DFT results

- CaPt3Si in I4mm, (100) surface, 8.0 Å film: HSE06 electron work function 4.03 eV
- AsSSi in P-1, no. 2, isolated sheet, 1 layer: r²SCAN+D3(BJ) formation energy from the elements -0.32 eV atom⁻¹
- TaSn3S6Se2 in Pm, sheet, 1 layer: HISS (remark: doubtful) electron work function 5.47 eV
- titanium chromium aluminum carbide Ti3CrAl2C2 in P3m1, no. 156, Sc incorporated on the Ti sublattice (site 3 of 3), 1 in 12: r²SCAN+SOC D(E) averaged from about 0.4 eV below to about 0.4 eV above EF 0.474 states/eV per atom
- Li3Ba2NbN4 in C2/c: PBEsol volume per atom 14.9 A^3/atom
- C14 Laves phase Ag2K(10-10) surface, 14.9 Å film: HSE06 (remark: doubtful: it includes the strain energy of another functional's geometry) surface formation energy 0.24 J m⁻²
- Ta2Ir2AlSb in I-42d, (110) surface, 10.7 Å film: PBEsol surface formation energy 2.39 J m⁻²
- Cs3K2AuAs2 in R-3m, (11-20) surface, 11.9 Å film: PBEsol E_vac − E_CBM 1.80 eV
- intermetallic TiAuIn2 in P4/mmm, no. 123, neutral Ti vacancy, 32-atom cell: PBEsol D(E) averaged from about 0.4 eV below to about 0.4 eV above EF 0.558 states/eV per atom
- magnesium boride MgB4 in Pnma, no. 62, Y incorporated on the Mg sublattice, 1 in 8: r2SCAN unit-cell edge length a 5.404 Å, lattice constant b 4.388 Å, c-axis lattice parameter 7.598 Å, doped-site bond distance d_avg, averaged over the 5 nearest neighbours 2.562 Å, ΔV/V (per-atom volumes) 1.417 %
- yttrium iron silicide Y2Fe3Si in P6_3/mmc, no. 194, (10-10) slab, 13.2 Å film: HSE06 computed E_gap 0.00 eV
- In2S2Te in I4_1md, no. 109, O incorporated on the S sublattice, 1 in 12: r2SCAN computed widest gap in the density of states around EF 1.878 eV, computed energy gap between occupied and unoccupied states 1.878 eV
- intermetallic ReWCr10 in P-1, no. 2: SCAN+rVV10 (remark: doubtful: it includes the strain energy of another functional's geometry) formation energy from the elements 0.21 eV atom⁻¹
- H2Ra2Te(101) surface in I4/mmm, no. 139, 12.7 Å film: HSE06 computed E_gap 2.16 eV
- YSc2N3 in P21/m, (100) surface, 5.6 Å film: HISS valence band maximum below the vacuum level 3.47 eV
- sodium yttrium chloride Na3YCl6 in R-3, no. 148: r2SCAN Hill-averaged shear modulus GH 10.63 GPa, modulus of elasticity (Hill average) 27.72 GPa, elastic stiffness c11 32.91 GPa, elastic stiffness c12 14.62 GPa, elastic stiffness c13 19.45 GPa, elastic stiffness c33 42.03 GPa
- chromium oxide Cr2O3, thin film exposing the (010) face, about 8 Å thick, with Mn for the outermost Cr: PBEsol electron work function 4.27 eV
- intermetallic MgTi5Ni6 in C2/m, no. 12, Sc incorporated on the Ti sublattice (site 2 of 3), 1 in 10: PBEsol D(E) averaged from about 0.4 eV below to about 0.4 eV above EF 0.992 states/eV per atom
- FFeO3Te in P2_1/c, no. 14, neutral Cu interstitial defect, 48-atom cell: r²SCAN+rVV10 (remark: not the ground state) total spin magnetic moment of the cell 39 μ_B, maximum site-projected spin moment 4.048 μ_B
- In3GaAl3N7 in R3m: HSE06 computed widest gap in the density of states around EF 1.673 eV, computed energy gap between occupied and unoccupied states 1.673 eV
- S2Se4Zr3, isolated sheet: HSE06 computed widest gap in the density of states around EF 1.439 eV, computed energy gap between occupied and unoccupied states 1.439 eV
- tungsten germanide WGe2 in I4/mmm, no. 139: HSEsol D(E) averaged from about 0.2 eV below to about 0.2 eV above EF 0.119 states/eV per atom
- intermetallic AgCu3, thin film exposing the (110) face, about 8 Å thick ({100} on the underlying cubic axes): HSE03 (remark: doubtful) D(E) averaged from about 0.2 eV below to about 0.2 eV above EF 0.303 states/eV per atom
- D03 Ta3W(110) surface, 4.6 Å film: MGGAC electron work function 4.75 eV
- trigonal F3La, Se incorporated on the F sublattice (next to 8 F and 4 La), 1 in 18: HSE06 computed widest gap in the density of states around EF 3.525 eV, computed energy gap between occupied and unoccupied states 2.174 eV, total spin magnetic moment of the cell 1 μ_B, maximum site-projected spin moment 0.623 μ_B; vs experimental value: undoped F3La (P-3c1): band gap 9.7 eV
- lead iron niobium oxide Pb2FeNbO6 in Fm-3m, no. 225: HSE06 formation energy from the elements -1.86 eV atom⁻¹
- rubidium yttrium scandium sulfide Rb2YScS4 in P-3m1, no. 164, (11-20) slab, 3.9 Å film: BEEF-vdW valence band maximum below the vacuum level 5.37 eV
- lanthanum iridium platinum phosphide La2Ir2Pt2P3 in I-4m2, no. 119, As incorporated on the P sublattice (5-fold site), 1 in 12: r²SCAN+SOC D(E) averaged from about 0.4 eV below to about 0.4 eV above EF 0.363 states/eV per atom
- sodalite-type Al6Cd4O12Te, Pb incorporated on the Al sublattice, 1 in 12: PBEsol ΔE_sub 6.86 eV
- intermetallic ScIrRh6 in Fm-3m, no. 225, neutral Ir-on-Rh antisite, 32-atom cell: r2SCAN D(E) averaged from about 0.4 eV below to about 0.4 eV above EF 0.847 states/eV per atom
- intermetallic Pd3PtCu4 in Im-3m, no. 229: HSE12s (remark: doubtful: the average over energy may be far from the value at the Fermi level itself, and can even change the other way) D(E) averaged from about 0.4 eV below to about 0.4 eV above EF 0.458 states/eV per atom
- intermetallic ZrPtIn(110) surface in F-43m, no. 216, 11.2 Å film: SG4 electron work function 3.87 eV